Computed values

AlP (space group F-43m), Tl on Al's site at the intrinsic stacking fault on (111), charge 0; r²SCAN (VASP); relaxation volume far from the fault: 10.9 Å3
overlayer of NH on Si-terminated Mo₅Si₃(110), simulation cell of 1.01 nm² in the surface plane; rev-vdW-DF2; work function of the adsorbate-covered surface at 1.0 per nm²: 4.65 eV; adsorbate Bader charge, averaged over the adlayer, at 1.0 adsorbates/nm²: -1.18 e; work function of the adsorbate-covered surface at 4.0 per nm²: 3.70 eV; adsorbate Bader charge, averaged over the adlayer, at 4.0 adsorbates/nm²: -1.26 e; work function of the adsorbate-covered surface at 6.0 per nm²: 3.08 eV; adsorbate Bader charge, averaged over the adlayer, at 6.0 adsorbates/nm²: -1.35 e
non-crystalline Al₂O₃ carrying 7.2 OH per nm² of surface, surface O atom (bonded to 3 Al, and to Hf of the adsorbate; 1.7 Å below the adsorbate-free surface's top heavy atom) beside intact adsorbed HfBr4, 0.90 nm⁻² coverage; PBEsol ΔSCF on r²SCAN+rVV10 geometries (remark: its lab check passed, but had no case like this; one small patch, and a learned potential made the glass; the surface is metastable, as it has a lower form; a bond of the surface opens); oxygen 1s ionisation energy referred to the adsorbate-free surface's vacuum level after calibration against a single measured line: 535.99 eV; ΔBE(O 1s) vs. the substrate peak: -0.05 eV
individual Zr adatom on monolayer graphene; r²SCAN+rVV10; shortest distance to an C atom at the most stable adsorption site: 2.47 Å; Δz from the clean surface's topmost atom, at the most stable binding site: 1.99 Å; atoms-in-molecules (AIM) charge at the lowest-energy site: 0.86 e; absolute Hirshfeld spin moment of the adatom at its most stable site: 2.44 Bohr magnetons
InGaZnO4 (R3m) with Be on 25% of the Zn sites (3.1×10²¹ cm⁻³), crystal with Ga and Zn in separate layers, periodic array of neutral dopants, at the undoped r2SCAN lattice, no spin-orbit coupling; HSE06 on r²SCAN geometries (remark: not checked against measurements); conduction electron group velocity as a fraction of the undoped band's at the filling level for one electron per dopant atom, corrected for folding by the dopant superlattice: 0.97; Bloch character of the unfolded conduction band at the filling level for one electron per dopant atom: 95 %; Be contribution to the conduction band at the energy reached by filling it with one electron per dopant: 0.8 %; wavefunction weight of the undoped conduction band on the replaced atom, at the nominal Fermi level for one electron per impurity atom: 2.0 %
N on O's site with added H near the interface of amorphous SiO2 on amorphous InGaZnO4 (model 2), 1.5 Å into the amorphous InGaZnO4 from interface 1; r2SCAN (remark: one site in one model; the passivant doesn't stay bonded at the defect; includes a wider rearrangement of the stack; an unsure charge correction; its depth differs with its charge; not checked against measurements); energy required to remove the H atom to a free neutral atom at fixed defect charge +2: 3.91 eV
zincblende boron phosphide, B-site Ge, charge state +1; r2SCAN; Ge displacement from the ideal lattice site: 0.00 Å
intermediate complex in the ligand exchange Al(CH₃)₂Cl + Zn(C₂H₅)₂ → Al(C₂H₅)(CH₃)₂ + Zn(C₂H₅)Cl in the gas phase, 2S+1 = 1, both reactant-side and product-side bonds present; ωB97X-D3(BJ); Zn–Cl distance (bond formed in the reaction): 2.36 Å; Zn-Cl MBO (bond formed on reaction): 0.55
WAl₅ (space group P6₃22, hexagonal); r²SCAN+rVV10//rev-vdW-DF2; formation energy from the elements: -0.17 eV atom⁻¹
clean (110) facet of Mo, tricarbonyl(2,3-dimethylbutadiene)ruthenium adsorbed, lateral cell area: 1.12 nm²; optB88-vdW//r²SCAN+rVV10 (remark: not checked against measurements); molecular adsorption energy (negative if bound): -4.83 eV
Ir(111)-(2×2)-O (θ = 1/4, fcc sites), Cl atom (bonded to Ir of the surface) of reacted TaCl5 (split into Cl4Ta (on Ir and O) and Cl (on Ir)), 0.98 nm⁻² coverage; PBEsol ΔSCF on r²SCAN+rVV10 geometries (remark: not checked against measurements; other products may be lower); Cl 2p3/2 core-electron binding energy (CEBE) shift, with the work function of the surface without adsorbate added, vs. the mean CEBE of the inequivalent Cl atoms attached to Ta in an isolated TaCl₅ molecule: -3.26 eV
WSi2 (space group I4/mmm), free-standing 0.82 nm diameter [110] nanowire, 18 atoms per repeat, as W6Si12, 300 K, current along the wire; PBEsol + non-self-consistent spin-orbit coupling on rescaled r²SCAN geometries (remark: not checked against measurements; partly reconstructed from the ideal cut); ballistic conductance for a Fermi level shift of -0.2 eV: 3.50 G₀; ballistic conductance for a Fermi level shift of -0.1 eV: 2.17 G₀; ballistic conductance for a Fermi level shift of +0.1 eV: 3.24 G₀; ballistic conductance for a Fermi level shift of +0.2 eV: 4.41 G₀